{"formula": "cubic rocksalt (B1) ZnO doped with tin on 2.08% of the cation sites, charge-balanced by vacancies on 2.08% of the cation sites", "case": "stress-free, Zn46SnO48 SQS supercell, one configuration", "xc": "r2SCAN+rVV10", "effective coordination number of zinc": 5.9, "average first-shell bond length of Zn [Å]": 2.126, "effective coordination number of tin": 6.0, "average first-shell bond length of Sn [Å]": 2.057, "effective coordination number of oxygen": 5.8, "average first-shell bond length of O [Å]": 2.125}
{"formula": "Zn0.67Mg0.33O in the flat-layer P6_3/mmc-type hexagonal structure (planarity imposed), cation sites 8.33% occupied by La and 4.17% vacant for charge neutrality", "case": "stress-free, Zn26Mg16La4O48 SQS supercell, one configuration", "xc": "r2SCAN+rVV10", "effective coordination number of zinc": 4.5, "average first-shell bond length of Zn [Å]": 2.043, "effective coordination number of magnesium": 4.6, "average first-shell bond length of Mg [Å]": 2.034, "effective coordination number of lanthanum": 4.5, "average first-shell bond length of La [Å]": 2.297}